Simulation summary

Within the study of adsorption in HSE06 (starting from r2SCAN's structures), the (112) face of Ge1 La2 Ni4 Sn3 [P-4m2, #115] is found to have a hybrid-DFT (HSE06) adsorption energy for *H of -0.49 eV, an energy of adsorption of CO from the Heyd–Scuseria–Ernzerhof (HSE06) functional of -1.682 eV and a HSE06 adsorption energy difference E<sub>ads</sub>(H) − E<sub>ads</sub>(CO) of 1.19 eV.

Within r²SCAN, cubic lead(II) titanate [Pm-3m, #221] is found to have a bulk modulus B<sub>0</sub> of 193 GPa. When PbTiO3 (P4mm) is measured, the bulk modulus is 81.56 GPa.